Simulation summary

Compound, Space group, Case, Functional, Remark, Result
HF* → F* + H* on F-precovered Ir(211) (14.6 F atoms/nm²), -, slab area 1.09 × 10⁻¹⁴ cm² per cell, rev-vdW-DF2, "this method missed its lab check on clean surfaces' barriers; the layer rearranges into a higher form than its reference, and a lower one may exist; the layer has a lower arrangement that the search missed; only an estimate, as no saddle converged", reverse reaction barrier with respect to separately adsorbed products 0.46 eV
Co(CO)2(NO)⁻ + CO⁺ ion-pair channel of gas-phase Co(CO)3(NO) under electron impact, -, -, B2GP-PLYP-D3(BJ)//ωB97X-D3(BJ), not checked against measurements, thermochemical onset at 0 K 14.00 eV
C at the Σ7 (111) twist grain boundary in fcc Cu, -, "interstitial occupancy, solute areal density of 2.58×10¹⁴ cm⁻²", DFT-r2SCAN, the solute changed the boundary's structure, "shortest carbon-copper distance 1.94 angstrom; q_Bader(C solute) -0.97 e; segregation-induced normal expansion of the grain boundary, relative to the undecorated boundary 0.10 angstrom"
amorphous-phase InGaZnO4, -, "Zn atom (neighbours O at 1.88, 1.91, 1.98 and 2.22 Å; nearest metal Zn at 2.93 Å; 3.91 Å from the defect) at interstitial H (charge +1; as a hydroxyl; nearest metals Zn at 2.5 Å, Ga at 2.5 Å, In at 2.6 Å, Zn at 2.6 Å and In at 2.9 Å)", LAK on r2SCAN geometries, such values missed their lab check; a learned potential made the glass; includes a lasting rearrangement of the glass, ⁶⁷Zn quadrupole coupling constant (C_Q) 35.8 MHz; ηQ 0.48
dissociation of adsorbed AlH2Br into adsorbed AlHBr and H on Mo(110), -, -, harmonic transition-state theory on r2SCAN+rVV10//rev-vdW-DF2, the same calculation in rev-vdW-DF2 missed its lab check on barriers; a bond is so stretched that an adsorbate may be little more than its pieces, base-10 logarithm of the per-site reverse rate constant in s⁻¹ at 300 °C and unit coverages 10.4
an isolated pair of neutral Mg and Pb atoms, -, "lowest electronic state found, the interaction energy over the bare nuclei's repulsion", scalar-relativistic r2SCAN, not checked against measurements, φ(r = 0.25 Å) 0.164; φ(r = 0.3 Å) 0.127; φ(r = 0.35 Å) 0.100; φ(r = 0.4 Å) 0.0800; φ(r = 0.45 Å) 0.0645; φ(r = 0.5 Å) 0.0522
amorphous In-Ga-Zn oxide (In:Ga:Zn = 1:4:1), -, "Ga atom (neighbours O at 1.89, 1.91, 1.92, 1.94 and 2.20 Å; nearest metal Ga at 3.00 Å; 2.07 Å from the defect) at an O vacancy (charge +2; the missing O was bonded to 1 In and 2 Ga; nearest metals Ga at 2.1 Å, Ga at 2.3 Å, Ga at 2.5 Å, In at 2.9 Å and Ga at 2.9 Å)", DFT-r2SCAN, "not checked against measurements; a learned potential made the glass; without the cell's charged background, about 0.2 eV higher per unit of positive charge; with the core hole its sign may differ", initial-state gallium 1s core-electron binding energy minus its mean value in the film without defects 0.85 eV; initial-state gallium 1s core-electron binding energy minus that of the same atom without the defect 0.82 eV
Si dangling bond (backed by three Si) with added NH2 near the interface of HfO2 on Si(001), -, "0.6 Å beneath the top (001) surface of Si in contact with HfO2, interface 1", HISS, "one site in one model; the site was built around H, so may be tight; a lower structure may be missing; the passivant also bonds to other atoms; not checked against measurements", "binding energy (positive if bound) relative to a free NH2 radical, charge 0 before and after 3.27 eV; binding energy (positive if bound) relative to a free NH2 radical (Fermi level at mid-gap of Si) 3.27 eV; binding energy (positive if bound) relative to a free NH2 radical (Fermi level at the CBM of Si) 3.05 eV"
"tetragonal (P42/nmc) Hf0.5Zr0.5O2 with La on 3.12% of the cation sites, Al on 3.12% of the cation sites and compensating vacancies on 1.56% of the O sites", -, "stress-free, one quasi-random Hf15Zr15LaAlO63 cell", DFT (LDA), "not checked against measurements; the tetragonal cell is distorted, and is tetragonal only on average", theoretical energy gap (counting any defect levels) 4.0 eV
diamond cubic Si, Fd-3m, "interstitial B, charge +1", r2SCAN + T-matrix, not checked against measurements, frequency of resonant phonon scattering 7.5 THz
ScCl* on Al/Sc-terminated Al3Sc(111), -, -, rev-vdW-DF2, this method missed its lab check, "reaction energy of formation from solid scandium, gaseous HCl and gaseous H2 -2.30 eV"
an O vacancy holding two H in amorphous Ga-Zn oxide (Ga:Zn = 1:1), -, -, DD-PBE0, a learned potential made the glass; not checked against measurements, "spread (1σ) of the +2/0 defect transition level over sites 0.29 eV; standard deviation of the (+2/0) charge transition level over sites, after any downhill hop in each charge state 0.20 eV"
gas-phase reaction GaMe2(OiPr) + H2O → GaMe(OH)(OiPr) + CH4, -, -, transition-state theory on ωB97M(2)//PBE0-D3(BJ), not checked against measurements; the barrier from the reactants' complex may be much higher, log10 of the reaction frequency per molecule (s⁻¹) in 100 Pa of co-reactant at 200 °C -5.5; log10 of the reaction frequency per molecule (s⁻¹) in 100 Pa of co-reactant at 300 °C -4.2; log10 of the reaction frequency per molecule (s⁻¹) in 100 Pa of co-reactant at 400 °C -3.2
dissociative electron capture by gaseous SbO(OH)2 to give Sb(OH)2 + O⁻, -, -, B2GP-PLYP-D3(BJ)//ωB97X-D3(BJ), not checked against measurements, thermochemical onset at 0 K 1.77 eV
gas-phase dissociative ionization e⁻ + CH2SiMe3 → CH3Si(CH)(CH3)2⁺ (rearranged) + H + 2 e⁻, -, parent molecule: trimethylsilylmethyl radical, r2SCAN-D4//ωB97X-D3(BJ), not checked against measurements, thermochemical onset at 0 K 10.07 eV
"slab model of the monoclinic HfO2 (-101) surface (P21/c, free-standing, 8 cation layers)", -, "uncovered surfaces, 2×1 periodic cell", one-shot HSE06 on r2SCAN+rVV10 orbitals and geometries, this method missed its lab check; the k-mesh can miss a band edge, bulk-referenced ionization potential (average of the two surfaces) 7.78 eV